First-principles data

We ran PET-OMAD-S (machine-learned potential) on CdZn$_2$SSe$_2$ [Cm] and found that its min. optical phonon freq. at Γ (imag. as negative) is 50.67 cm^-1.
We ran MACE-MPA-0 (machine-learned potential) on MnFePdSi [F$\bar{4}$3m] and found that its min. optical phonon freq. at Γ (imag. as negative) is 166.3 cm^-1.
We ran PET-MAD-S 1.6 (machine-learned potential) on Ta$_2$NbTe$_6$ [C2/m] and found that its min. optical phonon freq. at Γ (imag. as negative) is 42.40 cm^-1.
We ran PET-OMat-S (machine-learned potential) on HfPt$_2$Se$_5$Te [Cm] (remark: doubtful: it relaxed to a cell whose proportions differ from the given one's by over 8%) and found that its min. optical phonon freq. at Γ (imag. as negative) is 44.71 cm^-1.
We ran SevenNet-0 (machine-learned potential) on AuAlTe$_2$ [R3m] and found that its min. optical phonon freq. at Γ (imag. as negative) is 33.89 cm^-1.
We ran DFT (PBEsol) on TaNb [P21/m] and found that its min. optical phonon freq. at Γ (imag. as negative) is 91.91 cm^-1.
When YLuSe2F2 [R-3m] is calculated with PET-MAD-S 1.6 (machine-learned potential), the min. optical phonon freq. at Γ (imag. as negative) is 45.27 cm^-1.
We ran PET-OMat-S (machine-learned potential) on Ni$_3$Sn$_2$Bi$_2$ [C2/m] and found that its min. optical phonon freq. at Γ (imag. as negative) is 71.45 cm^-1.